{"formula": "an extra Ar atom in amorphous Ti35Si22N43", "case": "mean over cells, without zero-point energy", "xc": "RPBE on rescaled r2SCAN geometries", "remark": "not checked against measurements; a most stable site has a host atom moved to another place, and a lower one may have been missed; a learned potential made the glass", "solution energy at the most stable site per atom, from Ar gas [eV]": 2.62}